| crystal | space group | functional | result |
|---|---|---|---|
| ZnTiF$_{6}$·6H$_{2}$O | R$\bar{3}$, no. 148 | r²SCAN+rVV10 | quadrupole coupling size (Ti) 1.16 MHz; highest NQR line (Ti) 0.249 MHz; field gradient Vzz (O) -14.6 ×10²¹ V/m²; field gradient's asymmetry (O) 0.69; quadrupole coupling size (O) 9.01 MHz; highest NQR line (O) 2.51 MHz |
| GaCa$_{4}$Sb | Pnma, no. 62 | r2SCAN | quadrupole coupling size (Sb) 91.6 MHz; highest NQR line (Sb) 26.4 MHz |
| Sr2Ni2Zn3 | C2/m | r2SCAN | quadrupole coupling size (Ni) 16.8 MHz; highest NQR line (Ni) 9.03 MHz |
| RuTa$_{2}$Zr$_{2}$ | I4/mmm, no. 139 | r2SCAN | quadrupole coupling size (Ta) 1439 MHz; highest NQR line (Ta) 308 MHz; field gradient Vzz (Ru) -4.81 ×10²¹ V/m²; field gradient's asymmetry (Ru) 0.00; quadrupole coupling size (Ru) 53.5 MHz; highest NQR line (Ru) 16.1 MHz |
| Na$_{2}$CsSbCl$_{6}$ | R3, no. 146 | r²SCAN+rVV10 | quadrupole coupling size (Sb) 59.5 MHz; highest NQR line (Sb) 17.8 MHz |
| AcNiCsF$_{6}$ | Imma, no. 74 | r²SCAN+U | quadrupole coupling size (Ni) 16.0 MHz; highest NQR line (Ni) 7.99 MHz; field gradient Vzz (Ac) -26.0 ×10²¹ V/m²; field gradient's asymmetry (Ac) 0.88 |
| ScCuCa$_{2}$O$_{3}$Se | P4/nmm, no. 129 | r2SCAN | quadrupole coupling size (Sc) 34.3 MHz; highest NQR line (Sc) 7.34 MHz; field gradient Vzz (Se) 1.74 ×10²¹ V/m²; field gradient's asymmetry (Se) 0.00 |
| ZnMnO3 | Pnma | r²SCAN+U | quadrupole coupling size (Mn) 20.2 MHz; highest NQR line (Mn) 5.89 MHz |
| PtRhMnHf | I$\bar{4}$m2, no. 119 | r2SCAN | quadrupole coupling size (Mn) 12.1 MHz; highest NQR line (Mn) 3.63 MHz; field gradient Vzz (Rh) -2.45 ×10²¹ V/m²; field gradient's asymmetry (Rh) 0.00 |
| CrB$_{4}$ | Immm, no. 71 | r2SCAN | quadrupole coupling size (B) 0.943 MHz; highest NQR line (B) 0.485 MHz |
| Zn$_{2}$Au$_{6}$Cu | P4$_{2}$/mnm, no. 136 | r2SCAN | quadrupole coupling size (Zn) 2.49 MHz; highest NQR line (Zn) 0.728 MHz |
| CuCmOTe | P4/nmm, no. 129 | r2SCAN | quadrupole coupling size (O) 0.040 MHz; highest NQR line (O) 0.012 MHz; field gradient Vzz (Te) 7.58 ×10²¹ V/m²; field gradient's asymmetry (Te) 0.00 |
| CuBaSb | P$\bar{6}$m2, no. 187 | r²SCAN+rVV10 | quadrupole coupling size (Cu) 51.6 MHz; highest NQR line (Cu) 25.8 MHz; field gradient Vzz (Sb) -7.92 ×10²¹ V/m²; field gradient's asymmetry (Sb) 0.00; quadrupole coupling size (Sb) 104 MHz; highest NQR line (Sb) 31.2 MHz |
| AlGa$_{12}$Zn$_{6}$ | R$\bar{3}$, no. 148 | r2SCAN | quadrupole coupling size (Al) 12.0 MHz; highest NQR line (Al) 3.59 MHz |
| LuRb$_{2}$CsTe$_{3}$ | C2/m, no. 12 | r²SCAN+rVV10 | quadrupole coupling size (Lu) 1145 MHz; highest NQR line (Lu) 245 MHz |
| RbGeSbTe$_{3}$ | P2$_{1}$/m, no. 11 | r²SCAN+rVV10 | quadrupole coupling size (Ge) 32.4 MHz; highest NQR line (Ge) 5.38 MHz; field gradient Vzz (Sb) 2.38 ×10²¹ V/m²; field gradient's asymmetry (Sb) 0.81; quadrupole coupling size (Sb) 31.3 MHz; highest NQR line (Sb) 8.53 MHz |